{"formula": "monoclinic hafnium oxide", "case": "F_{i}-Sr_{Hf} complex, net charge -3 e", "xc": "r2SCAN meta-GGA", "Bader charge of O (one atom 3.0 Å from the defect's centre, the lower in value of 2 sorts there) [e]": -1.36, "Bader charge of O (one atom 3.0 Å from the defect's centre, the higher in value of 2 sorts there) [e]": -1.30, "Bader charge of O (one atom 3.2 Å from the defect's centre) [e]": -1.35, "Bader charge of Hf (one atom 3.2 Å from the defect's centre) [e]": 2.66, "Bader charge of O (one atom 3.3 Å from the defect's centre) [e]": -1.34, "Bader charge of O (one atom 3.4 Å from the defect's centre) [e]": -1.33}
{"formula": "bare monoclinic ZrO2(-111)", "case": "surface O atom (bonded to H and 2 Zr; 0.1 Å above the adsorbate-free surface's top heavy atom) beside reacted SiMe3(OH) (split into C3H9OSi (on Zr) and H (on O)), coverage 0.75 per nm²", "xc": "r²SCAN on r²SCAN+rVV10 geometries", "remark": "other products may be lower", "Bader charge of O (ground state) [e]": -1.34, "Bader charge of O (with the core hole, counting its charge) [e]": -0.82}
{"formula": "ordered Hf0.5Zr0.5O2", "sg": "Pc", "case": "Sr_{Hf}, ferroelectric orthorhombic phase with alternating (001) planes of Hf and Zr, q = 0", "xc": "r2SCAN meta-GGA", "Bader charge of O (one atom 2.3 Å from the defect's centre) [e]": -1.32, "Bader charge of O (mean over 3 atoms 2.4 Å from the defect's centre) [e]": -1.32, "Bader charge of O (one atom 2.5 Å from the defect's centre) [e]": -1.34, "Bader charge of O (one atom 2.6 Å from the defect's centre, the lower in value of 2 sorts there) [e]": -1.32, "Bader charge of O (one atom 2.6 Å from the defect's centre, the higher in value of 2 sorts there) [e]": -0.74, "Bader charge of O (one atom 2.9 Å from the defect's centre) [e]": -1.33}